First-principles data

At the HSE06 level, Hg2Zn2Cd2S5Te in P1 shows a density of 5.760 g/cm³, a mean distance to the nearest neighbour of 2.464 Å, a lattice constant a of 6.769 Å, a lattice constant b of 7.123 Å, a lattice constant c of 7.190 Å and a mean distance from Zn to its 4 nearest neighbours of 2.439 Å. At the r2SCAN level, Pt3Al3Ti2 in Pmmn shows an elastic Debye temperature of 352.9 K. According to HSE06, Zn5Mg3S7Se in P3m1 has a theoretical widest gap near the Fermi level of 2.925 eV and a theoretical gap between filled and empty levels of 2.925 eV. At the PET-OMat-S+D3(BJ) (machine-learned potential) level, substitutional Ga on the Zn site (site 5 of 5) in Zn5Mg3S5Te3 in P3m1 (1 in 15) shows a substitution energy of 0.5 eV. At the r2SCAN+SOC level, substitutional Zr on the Ti site in Ti2HfB4 in Immm (1 in 10) (remark: doubtful: it includes the strain energy of another functional's geometry) shows a substitution energy of 0.6 eV. At the PET-OMat-S (machine-learned potential) level, ZnRhIrTa in I-4m2 shows an elastic constant C44 of 113.4 GPa and a Poisson's ratio (Hill average) of 0.333. At the LDA level, a (100) slab of Mo2V7 in C2/m (9.0 Å film) shows a work function of 4.1 eV. At the HSE06 level, a (100) slab of Bi2SnBa2 in Cmc2_1 (7.0 Å film) shows a theoretical band gap of 0.3 eV. At the MACE-MPA-0 (machine-learned potential) level, Co2AgCu2 in P3m1 shows an elastic constant C44 of 28.47 GPa and a Poisson's ratio (Hill average) of 0.347. According to r2SCAN, substitutional S on the Se site in GeSe2 in I-42d (1 in 32) has a substitution energy of -0.1 eV. According to HSE06, HfGeO4 in P-42_1m has a theoretical smallest direct gap of 4.420 eV. According to r2SCAN, a neutral Ge vacancy (site 1 of 3) in ScGe2 in C2/c (48-atom cell, Ge-rich) has a formation energy of 1.1 eV.